Ru(0001) slab with an ordered (2×2) overlayer of O adatoms in threefold hcp positions (¼ monolayer), surface Ru atom (bonded to 9 Ru, and to F of the adsorbate; 1.2 Å below the adsorbate-free surface's top heavy atom; one of 2 alike) beside intact adsorbed SF4, adsorbed at an areal density of 0.99/nm² / r2SCAN ΔSCF on r2SCAN+rVV10 geometries (remark: its lab check passed, but had no case like this; at best metastable, as a reacted form is lower; a bond of the surface opens) / Ru 3d5/2 binding energy (referenced to the Fermi level, calibrated to one measured line) 279.57 eV / ruthenium 3d5/2 core-electron binding energy shift (ΔCEBE) from the same level in the substrate -0.43 eV / Ru 3d5/2 BE shift from the substrate line (initial-state part only) -0.36 eV / final-state term of ΔEB(Ru 3d5/2) relative to the substrate peak -0.07 eV